Computed values

crystal & space group & case & functional & remark & result \\
\hline
Pd6Hg2B & Fm-3m & (111) surface & DFT-r2SCAN & - & r²SCAN adsorption energy of H -0.68 eV; r²SCAN adsorption energy of O 1.64 eV; r2SCAN adsorption energy of H relative to that of O -2.32 eV \\
SrAg$_2$Sn$_2$(103) slab & I4/mmm, tetragonal & - & DFT-r2SCAN & - & r²SCAN adsorption energy of H 0.03 eV; r²SCAN adsorption energy of Cl -1.76 eV; r2SCAN adsorption energy of H relative to that of Cl 1.78 eV \\
Zr$_3$SnC & Cmcm, orthorhombic & - & r2SCAN+rVV10 & - & V/N 19 A^3/atom \\
Ti53GaC27N27 & P1 & - & DFT-r2SCAN & - & magnetic moment 0.0 μ_B/atom \\
NaZr$_2$Cl$_6$F$_2$ & Immm, orthorhombic & - & r2SCAN+rVV10 & - & crystallographic density D$_x$ 2.94 g cm⁻³; E$_{hull}$ (compound itself excluded from the hull) 61 meV atom⁻¹; E$_{coh}$ 4.60 eV/atom \\
Ti$_6$SiC$_4$ & P6$_3$/mmc, hexagonal & - & DFT-r2SCAN & - & total DOS at the Fermi energy 0.335 per eV per atom \\
Cs$_3$KEu$_4$Mo$_8$O$_{32}$ & F222, orthorhombic & - & DFT-r2SCAN & the magnetic order is undecided & maximum magnetic moment on an individual atom 5.93 Bohr magnetons; magnetic polarization J 0.36 T; lowest energy among non-FM spin configurations, referenced to FM 0.0 meV per magnetic atom \\
La$_2$NiGa & P2$_1$/m, monoclinic & carbon interstitial & DFT-r2SCAN & - & interstitial carbon binding energy -0.52 eV; partial atomic volume of a single added C atom 6.3 Å^3; change in the cell's net magnetic moment due to a single carbon interstitial 0.00 Bohr magnetons \\
RhSnS & Pbca & - & G₀W₀@r2SCAN (with r2SCAN's spin-orbit coupling added) & - & theoretical lowest direct G₀W₀ quasiparticle gap including SOC 0.95 eV; theoretical energy difference between the lowest direct and fundamental quasiparticle gaps (G₀W₀ including spin–orbit coupling) 0.07 eV \\
Bi$_3$SbTe$_6$ & R3m, rhombohedral & - & DFT-r2SCAN & - & enthalpy of formation -0.2 eV/atom \\
hexagonal ZrP(10$\bar{1}$0) slab & - & - & RPBE & - & RPBE-calculated hydrogen adsorption energy ΔE_H* -0.53 eV; RPBE-calculated chlorine adsorption energy ΔE_Cl* -2.01 eV; ΔE_H* − ΔE_Cl* (RPBE) 1.48 eV \\
Zr$_2$N$_2$Te & P6$_3$/mmc, hexagonal & - & DFT-r2SCAN & - & V/N 17 A^3/atom \\